{"compound": "dried a-SiO2 with strained, exposed Si sites and 1.4 free OH/nm²", "system": "reaction Ru(tmm)(CO)3 → Ru(tmm)(CO)2* + CO (Ru(tmm)(CO)3 = tricarbonyl(trimethylenemethane)ruthenium) at a full inhibitor layer of aniline (bound by aniline → C6H6N* + H*; 1.4 per nm²), less one molecule per cell,, surface cell area 1.45 nm²", "method": "r2SCAN+rVV10", "remark": "not checked against measurements; an unconfirmed saddle; one patch of a glass that a learned potential made; the slab has a lower form", "ΔE‡ relative to the separated reactants [eV]": 1.14, "E_a from the adsorbed state [eV]": 1.81, "change in transition-state energy due to the inhibitor (inhibited − uninhibited, most favorable site on each) [eV]": 0.00}